First-principles data

[LDA] SrNbAsS6 (space group #149): crystal density = 3.622 g/cm3, mean nearest-neighbour distance = 2.437 Å, a = 6.287 Å, unit-cell edge length c = 5.999 Å, average distance from the As site to its 6 nearest neighbors = 2.368 Å